DFT results

| formula | space group | case | theory | theoretical largest energy gap near the Fermi level [eV] | theoretical electronic gap between occupied and empty levels [eV] |
|---|---|---|---|---|---|
| NbKO3 | Amm2 | substitutional F on the O site (5-fold site), 1 in 24 | HSE06 hybrid DFT | 2.778 | 0.000 |